Simulation summary

Q: What does r2SCAN meta-GGA give for Hf2TaVGe2 (Immm)?
A: The Ge 4s electron count per atom (filled states) is 1.3, the DOS-weighted average of E − EF over occupied Ge 4s states is -9.48 eV, the Ge 4p electron count per atom (filled states) is 3.1 and the DOS-weighted average of E − EF over occupied Ge 4p states is -3.36 eV.

Q: What does r2SCAN meta-GGA give for Y3Zn3Al8 (Immm)?
A: The Y 4d electron count per atom (filled states) is 2.5, the DOS-weighted average of E − EF over occupied Y 4d states is -2.21 eV, the Zn 3d electron count per atom (filled states) is 9.9, the DOS-weighted average of E − EF over occupied Zn 3d states is -7.91 eV, the Al 3p electron count per atom (filled states) is 2.4 and the DOS-weighted average of E − EF over occupied Al 3p states is -3.49 eV.

Q: What does r2SCAN+rVV10 give for K2H4TeO6 (C2/c)?
A: The K 3p electron count per atom (filled states) is 6.0, the occupied K 3p band center relative to the valence band maximum is -11.08 eV, the H 1s electron count per atom (filled states) is 0.3, the occupied H 1s band center relative to the valence band maximum is -5.70 eV, the Te 5s electron count per atom (filled states) is 0.7 and the occupied Te 5s band center relative to the valence band maximum is -9.47 eV.

Task: estimate the r2SCAN meta-GGA result for Ta3Al (Pm-3n).
Answer: Ta 5d electron count per atom (filled states) 4.0, DOS-weighted average of E − EF over occupied Ta 5d states -1.96 eV, Al 3p electron count per atom (filled states) 2.4 and DOS-weighted average of E − EF over occupied Al 3p states -2.84 eV

Task: estimate the r2SCAN+rVV10 result for BaRhSb (P213).
Answer: Ba 5p electron count per atom (filled states) 6.0, DOS-weighted average of E − EF over occupied Ba 5p states -13.71 eV, Rh 4d electron count per atom (filled states) 8.7, DOS-weighted average of E − EF over occupied Rh 4d states -2.09 eV, Sb 5s electron count per atom (filled states) 1.7 and DOS-weighted average of E − EF over occupied Sb 5s states -9.57 eV

Q: What does r2SCAN meta-GGA give for Ba3In7Ga4 (C2/m)?
A: The Ba 5p electron count per atom (filled states) is 5.9, the DOS-weighted average of E − EF over occupied Ba 5p states is -13.81 eV, the In 5s electron count per atom (filled states) is 1.2, the DOS-weighted average of E − EF over occupied In 5s states is -5.22 eV, the In 5p electron count per atom (filled states) is 2.1 and the DOS-weighted average of E − EF over occupied In 5p states is -2.90 eV.

Task: estimate the r2SCAN meta-GGA result for Cu5Ge4 (C2).
Answer: Cu 3d electron count per atom (filled states) 9.7, DOS-weighted average of E − EF over occupied Cu 3d states -3.77 eV, Ge 4s electron count per atom (filled states) 1.7, DOS-weighted average of E − EF over occupied Ge 4s states -8.52 eV, Ge 4p electron count per atom (filled states) 3.0 and DOS-weighted average of E − EF over occupied Ge 4p states -3.73 eV

Q: What does r2SCAN meta-GGA give for VFeCoGe (F-43m)?
A: The V 3d electron count per atom (filled states) is 3.9, the DOS-weighted average of E − EF over occupied V 3d states is -2.62 eV, the Fe 3d electron count per atom (filled states) is 7.0, the DOS-weighted average of E − EF over occupied Fe 3d states is -1.95 eV, the Co 3d electron count per atom (filled states) is 7.9 and the DOS-weighted average of E − EF over occupied Co 3d states is -2.36 eV.

Q: What does r2SCAN meta-GGA give for Y4AuAl12 (Im-3m)?
A: The Y 4d electron count per atom (filled states) is 2.5, the DOS-weighted average of E − EF over occupied Y 4d states is -2.53 eV, the Au 5d electron count per atom (filled states) is 9.5, the DOS-weighted average of E − EF over occupied Au 5d states is -6.28 eV, the Al 3p electron count per atom (filled states) is 2.1 and the DOS-weighted average of E − EF over occupied Al 3p states is -3.52 eV.

Q: What does r2SCAN+rVV10 give for Tl5AcTe4 (C2/m)?
A: The Te 5s electron count per atom (filled states) is 1.7, the occupied Te 5s band center relative to the valence band maximum is -10.34 eV, the Te 5p electron count per atom (filled states) is 4.4 and the occupied Te 5p band center relative to the valence band maximum is -1.69 eV.

Q: What does r2SCAN meta-GGA give for CaZnGaAl2 (I4mm)?
A: The Zn 3d electron count per atom (filled states) is 9.9, the DOS-weighted average of E − EF over occupied Zn 3d states is -7.92 eV, the Ga 4s electron count per atom (filled states) is 1.2, the DOS-weighted average of E − EF over occupied Ga 4s states is -6.89 eV, the Ga 4p electron count per atom (filled states) is 2.9 and the DOS-weighted average of E − EF over occupied Ga 4p states is -2.98 eV.

Q: What does r2SCAN meta-GGA give for Ti2MoCu (P4/mmm)?
A: The Ti 3d electron count per atom (filled states) is 2.9, the DOS-weighted average of E − EF over occupied Ti 3d states is -1.65 eV, the Mo 4d electron count per atom (filled states) is 5.6, the DOS-weighted average of E − EF over occupied Mo 4d states is -1.85 eV, the Cu 3d electron count per atom (filled states) is 9.6 and the DOS-weighted average of E − EF over occupied Cu 3d states is -3.46 eV.